Task: estimate the r²SCAN result for Hf2RhAl3 [R-3m].
Answer: density of states within about 0.2 eV of the Fermi level 0.668 states/eV per atom, Drude plasma energy (mean over directions) 4.064 eV, Drude plasma energy (in the basal plane) 3.788 eV, Drude plasma energy (along c) 4.568 eV, resistivity times mean free path, ρλ (mean over directions) 13.36 10⁻¹⁶ Ω m² and resistivity times mean free path, ρλ (in the basal plane) 15.65 10⁻¹⁶ Ω m²